MACE-MPA-0 (machine-learned potential) gives InAlO3 (R3c) a lowest zone-center optical phonon frequency (negative if imaginary) of 139.5 cm⁻¹.

DFT (PBEsol) gives Ta2NbWMo2 (Cmm2) a lowest zone-center optical phonon frequency (negative if imaginary) of 57.94 cm⁻¹.

MACE-MPA-0 (machine-learned potential) gives Hf2TaC3 (I4/mmm) a lowest zone-center optical phonon frequency (negative if imaginary) of 129.4 cm⁻¹.

DFT (PBEsol) predicts that PdNi2 (P-3m1) has a lowest zone-center optical phonon frequency (negative if imaginary) of 98.95 cm⁻¹.

DFT (PBE) predicts that CoAgAl4 (R-3m) has a lowest zone-center optical phonon frequency (negative if imaginary) of 90.69 cm⁻¹.

PBE+D3(BJ) predicts that GaAlTe2 (P3m1) has a lowest zone-center optical phonon frequency (negative if imaginary) of 13.25 cm⁻¹.

DFT (PBEsol) gives Co2SbAsSe2 (P21) a lowest zone-center optical phonon frequency (negative if imaginary) of 110.8 cm⁻¹.

MACE-MPA-0 (machine-learned potential) predicts that In2PSb (R-3m) has a lowest zone-center optical phonon frequency (negative if imaginary) of 56.91 cm⁻¹.

PET-OMAD-S (machine-learned potential) gives Sn2GeSeTe2 (P3m1) a lowest zone-center optical phonon frequency (negative if imaginary) of 42.82 cm⁻¹.

DFT (PBEsol) gives Li5Al4 (P-3m1) a lowest zone-center optical phonon frequency (negative if imaginary) of 116.2 cm⁻¹.

PET-OMat-S (machine-learned potential) predicts that NbVN2 (P3m1) has a lowest zone-center optical phonon frequency (negative if imaginary) of 124.8 cm⁻¹.

DFT (PBEsol) predicts that Zn2AsI (P3m1) has a lowest zone-center optical phonon frequency (negative if imaginary) of 31.89 cm⁻¹.

PET-OMat-S (machine-learned potential) predicts that TaSiC2 (P3m1) has a lowest zone-center optical phonon frequency (negative if imaginary) of 131.7 cm⁻¹.

PET-OMat-S (machine-learned potential) gives Mn2Fe3 (Fmmm) a lowest zone-center optical phonon frequency (negative if imaginary) of 73.27 cm⁻¹.

DFT (PBEsol) predicts that NaLiY2Se4 (C2/m) has a lowest zone-center optical phonon frequency (negative if imaginary) of 80.54 cm⁻¹.

rigid-ion Morse (force field) gives Sc2TiSiO7 (Cm) a lowest zone-center optical phonon frequency (negative if imaginary) of 31.16 cm⁻¹.

PET-OMat-S+D3(BJ) (machine-learned potential) gives InGaSe2 (P63mc) a lowest zone-center optical phonon frequency (negative if imaginary) of 18.19 cm⁻¹.

PET-OMat-S (machine-learned potential) gives TaNbP4 (Cm) a lowest zone-center optical phonon frequency (negative if imaginary) of 139.2 cm⁻¹.

DFT (PBE) predicts that TiCrH (Amm2) has a lowest zone-center optical phonon frequency (negative if imaginary) of 173.2 cm⁻¹.

SevenNet-l3i5+D3(BJ) (machine-learned potential) predicts that MnBi2Se2Te2 (R-3m) has a lowest zone-center optical phonon frequency (negative if imaginary) of 30.97 cm⁻¹.

MACE-MPA-0 (machine-learned potential) gives NbSi2C3 (P3m1) a lowest zone-center optical phonon frequency (negative if imaginary) of 120.8 cm⁻¹.

SevenNet-l3i5 (machine-learned potential) gives IrSnO4 (Cmmm) a lowest zone-center optical phonon frequency (negative if imaginary) of 86.82 cm⁻¹.

PET-OMat-S+D3(BJ) (machine-learned potential) gives Cd2HgSeTe2 (P3m1) a lowest zone-center optical phonon frequency (negative if imaginary) of 16.33 cm⁻¹.

PET-OMat-S (machine-learned potential) gives InBP2 (R3m) a lowest zone-center optical phonon frequency (negative if imaginary) of 102.6 cm⁻¹.

PET-OMat-S (machine-learned potential) predicts that Fe2CoNiB2 (Fmm2) has a lowest zone-center optical phonon frequency (negative if imaginary) of 117.5 cm⁻¹.

MEAM (force field) gives Pd2Ni3 (Immm) a lowest zone-center optical phonon frequency (negative if imaginary) of 110.4 cm⁻¹.

MACE-MPA-0 (machine-learned potential) gives Co3Cu2 (Immm) a lowest zone-center optical phonon frequency (negative if imaginary) of 111.1 cm⁻¹.

PET-OMat-S (machine-learned potential) predicts that Cs2TiCl3Br3 (R3m) has a lowest zone-center optical phonon frequency (negative if imaginary) of 29.18 cm⁻¹.

DFT (PBE) predicts that MgCdZnO3 (P3m1) has a lowest zone-center optical phonon frequency (negative if imaginary) of 98.87 cm⁻¹.

PET-OMat-S (machine-learned potential) gives SnGe4STe4 (R3m) a lowest zone-center optical phonon frequency (negative if imaginary) of 31.27 cm⁻¹.

PET-OMat-S (machine-learned potential) predicts that TiNiSi4 (R-3m) has a lowest zone-center optical phonon frequency (negative if imaginary) of 158.6 cm⁻¹.

DFT (PBEsol) predicts that Ga4AlP4As (Imm2) has a lowest zone-center optical phonon frequency (negative if imaginary) of 65.93 cm⁻¹, an average ε_∞ of 10.62 and a direction-averaged n(0) of 3.258.